Calculated properties

DFT (r2SCAN) gives an O atom (bonded to 1 In, 1 Ga and 2 Zn; 3.12 Å from the defect) at interstitial H (charge -1; as a hydroxyl; nearest metals Zn at 2.4 Å, Zn at 2.4 Å, Zn at 2.4 Å, Zn at 2.9 Å and Zn at 3.0 Å) in InGaZnO4 in the amorphous phase (remark: such values missed their lab check; a learned potential made the glass; metals trap two of the electrons, and in HSE06 such forms are almost never as stable as charge +1; includes a lasting rearrangement of the glass) a C_Q(¹⁷O) of -3.72 MHz and an asymmetry parameter η of the electric field gradient tensor of 0.78. ωB97M-V without VV10//ωB97X-D3(BJ) gives gaseous Mo(OMe)3 (name: trimethoxomolybdenum) (remark: not checked against measurements) a mean static electronic polarizability volume α′ of 14.2 Å^3. ωB97M-V/SMD//B3LYP-D4 predicts that the first transition state for In–O bond cleavage in In(OH)2(H2O)-OIn(OH)2(H2O) (In2O3 cluster model) by HBr in water (3 further explicit waters, etchant at 1 mol/L, its parts already together, a path on which the metal first binds the new group; at this point: In-Br forms) has a Wiberg bond index of the In–O bond to the leaving group of 0.39, a charge of the central In in Knizia's intrinsic atomic orbital scheme of 1.54 e, a charge of the departing O atom in the intrinsic atomic orbital basis of -0.90 e and an In-Br WBO (bond being formed) of 0.18. r2SCAN+rVV10 predicts that the reaction Mo(MeCp)(CO)2(NO) → Mo(MeCp)(CO)(NO)* + CO (Mo(MeCp)(CO)2(NO) = dicarbonyl(methylcyclopentadienyl)(nitrosyl)molybdenum) at a full inhibitor layer of (dimethylamino)trimethylsilane (bound by SiMe3(NMe2) + H* → SiC3H9* + C2H7N; 2.7 per nm²) on amorphous Al2O3 surface with an OH density of 7.2 nm⁻² (surface cell area 1.11 nm²) (remark: not checked against measurements; one patch of a glass that a learned potential made; the slab has a lower form) has a reaction energy to the adsorbed products, relative to the separated reactants of 1.58 eV and a reaction energy to the fully separated products, referenced to the separated reactants of 1.25 eV. optB88-vdW//rev-vdW-DF2 gives the Al3 Ni2(01-11) surface (P-3m1, no. 164) (outer planes as cut: Al/Ni/Al/Ni at depths of 0.0/0.4/0.9/1.4 Å, axes: 4.0 × 4.0 × 4.9 Å) (remark: not checked against measurements) a work function of 4.5 eV. transition-state theory on rev-vdW-DF2//r2SCAN+rVV10 predicts that the reaction Hf(NEtMe)4 → Hf(NEtMe)3* + NEtMe* (with further changes of bonds; Hf(NEtMe)4 = tetrakis(ethylmethylamido)hafnium) on wurtzite CoO(0001) with 5.7 bridging OH per nm² (a model of cobalt's native oxide) (1.40 nm² cell, gas at 10 Pa) (remark: this method missed its lab check on sticking probabilities; a higher saddle may lie on the way; includes a rearrangement of the surface; other bonds change too; the product can fall back, so it assumes a further step that takes 1 s; this method nearly closes the oxide's gap; with estimated vibrations) has a log10(r_net / s⁻¹) per site at 150 °C, competing reactions neglected of 4.1, a log10(r_net / s⁻¹) per site at 250 °C, competing reactions neglected of 3.3, a log10(r_net / s⁻¹) per site at 350 °C, competing reactions neglected of -0.3 and a log10(r_net / s⁻¹) per site at 450 °C, competing reactions neglected of -2.9. rev-vdW-DF2 predicts that CH2NH* → CH2* + NH* on Ru(10-15) (remark: this method missed its lab check) has a transition-state energy relative to the adsorbed reactant of 1.23 eV and an ETS − E(gas-phase reactant) of -1.13 eV. r2SCAN on r2SCAN+rVV10 geometries gives an M-phase (P21/c) ZrO2 (001) film with 8 layers of metal ions and vacuum on both sides (2 H2O adsorbed on each surface per 27 Å² cell) (remark: not checked against measurements; sensitive to the arrangement of H) a magnitude of the vacuum-level step across the film of 0.01 eV. RPBE//r2SCAN+rVV10 gives the reaction O-H* + AlMe2Cl → O-AlMeCl* + CH4 (first ligand exchange) on amorphous Ta2O5 surface with an OH density of 4.7 nm⁻² (1.27 nm² supercell) (remark: not checked against measurements; one patch of a glass that a learned potential made) a reaction energy with both reactants and products at infinite separation of -2.14 eV, a ΔE_rxn from the separated reactants to the separated products, at the most favourable site found of -2.64 eV and a reaction energy from separated reactants to adsorbed products, before desorption of -1.35 eV. LAK on r2SCAN geometries gives tetragonal SnO2 (P42/mnm) with 3.12% of the O atoms replaced by Cl (1.7×10²¹ cm⁻³) (neutral dopants in a periodic supercell, undoped r2SCAN lattice parameters, C2v site symmetry, without SOC) (remark: not checked against measurements; another form is close in energy, and other methods may prefer it) a number of free electrons donated by each dopant atom of 1. r2SCAN+rVV10 on rescaled rev-vdW-DF2 geometries gives Ir_Al in NiAl(110) (top surface layer, Al/Ni-terminated) (remark: the same calculation in rev-vdW-DF2 missed its lab check on pure metals) a ΔE_sub (Ir from Ir(s), Al to Al(s)) of 1.84 eV and a segregation energy relative to the equivalent site 4.2 Å below the surface (negative if this site is favored) of 0.31 eV. CCSD(T)//ωB97X-D3(BJ) gives the gas-phase dissociative ionization e⁻ + CoF2(OH) → CoF2⁺ + OH + 2 e⁻ (remark: not checked against measurements) a thermochemical onset at 0 K of 13.40 eV. PBEsol at r2SCAN's lattice gives C on O's site in alpha-quartz SiO2 (P3221) (charge +2, C1 symmetry) (remark: further local modes may be missing) a carbon–oxygen bond distance in the defect center of 1.272 Å. RPBE//rev-vdW-DF2 gives Ta(CH3OH)(CH3O)3N(ads) on nitrogen-terminated ε-TaN(10-11) (remark: the same calculation in rev-vdW-DF2 missed its lab check) a formation energy relative to Ta(s), CH4(g), H2O(g), NH3(g) and H2(g) of 0.44 eV. collision-limit rate theory on r2SCAN-D4//ωB97X-D3(BJ) predicts that the gas-phase insertion pathway from ZrCl4 + SiCl2 to Zr(SiCl3)Cl3 (remark: the same calculation in ωB97M-V missed its lab check on rates; no saddle was found, and the real rate may be far lower; may be far slower at low pressure; the bond is only partly broken in the product) has a log10 rate constant (upper bound, cm3 molecule-1 s-1, 100 °C, high-P limit) of -9.6, a log10 rate constant (upper bound, cm3 molecule-1 s-1, 200 °C, high-P limit) of -9.6, a log10 rate constant (upper bound, cm3 molecule-1 s-1, 300 °C, high-P limit) of -9.8 and a log10 rate constant (upper bound, cm3 molecule-1 s-1, 400 °C, high-P limit) of -10.3. DFT (r2SCAN) gives O interstitial at the coincidence-site-lattice interface between B20 CoSi(001) and N-terminated TiN(111) (1.15 nm² of interface per solute atom, surface cell ratio 6:15, relative rotation 0°, residual TiN strain 1.5% / -2.4%) (remark: this method missed its lab check; an idealized interface, with no sites tried inside the TiN; may not be fully relaxed; the host has moments that may be an artifact; the interface was relaxed in a higher electronic state) a Rice-Wang change in work of separation per solute atom, solute on the TiN fracture surface (negative if embrittling) of 1.38 eV and a solute-induced change in the work of separation per unit area, with the solute left on the TiN fracture surface of 0.19 J m⁻². PBE0-D3(BJ) gives gaseous MgI2 a distance from the central Mg to the ligand I atom of 2.528 Å, an intrinsic atomic orbital partial charge on the central magnesium of 1.43 e and a central-atom Mg charge from Bader charge analysis of 1.60 e. DFT (r2SCAN) predicts that F at the W(001)/TiN(001) coincidence interface (most stable site, solute coverage 1 atom per 0.80 nm², 8:9 coincidence cell, 45° rotation, TiN strained -0.2% and -0.2%) (remark: an idealized interface, with no sites tried inside the TiN) has a shortest F-Ti distance from the solute of 2.11 Å, a shortest F-W distance from the solute of 2.26 Å, a shortest F-N distance from the solute of 2.54 Å, a Bader charge of solute F of -0.81 e and a V_Voronoi of the F solute of 15.0 Å^3. PBE0-D3(BJ) on r2SCAN+rVV10 geometries gives the reaction Si-N + H2O → Si-OH + H-N of one molecule with one Si-N bond in Si2N2O glass (arithmetic mean across 3 typical bonds) (remark: the same calculation in r2SCAN+rVV10 missed its lab check on reaction energies; a learned potential made the glass; at some sites the attacked bond doesn't fully break) an E(product) − E(empty glass) − E(free molecule) of 0.83 eV. rev-vdW-DF2 predicts that *C2H5 → *CH3CH + *H over Co(0001) (remark: not checked against measurements) has a ΔE of reaction with adsorbates at infinite separation of -0.19 eV. optB88-vdW//rev-vdW-DF2 predicts that the surface species AlH2(pentane-2,4-dionato) on aluminum/cobalt-terminated CoAl(110) (acac: acetylacetonate) (remark: the same calculation in rev-vdW-DF2 missed its lab check; some starts fell apart, so it may be short-lived) has an adsorption energy (negative values indicate binding) of -3.37 eV and a ΔEf [Al(s), CH4(g), H2O(g), H2(g) reference] of 0.52 eV. rev-vdW-DF2 predicts that C/NiSi(111) (Ni/Si termination, Si precoverage 7.8 nm⁻²) (supercell area of 1.16 nm²) (remark: the surface itself rearranges) has a total net Bader charge summed over the adsorbate atoms of -2.62 e, a ΔWF on adsorption of -0.03 eV and a highest unscaled harmonic adsorbate frequency ω_max of 754 cm-1. DFT (r2SCAN) predicts that interstitial Cu in amorphous HfAl2O5 (averaged over the lowest-energy site in each cell) (remark: not checked against measurements; a learned potential made the glass) has an E(+1/+2) - E_VBM of 1.46 eV. CCSD(T)//ωB97X-D3(BJ) gives the gas-phase ion-pair formation e⁻ + YCl3(C2H4) → YCl3⁻ + C2H4⁺ + e⁻ (remark: not checked against measurements) a thermochemical onset at 0 K of 9.73 eV.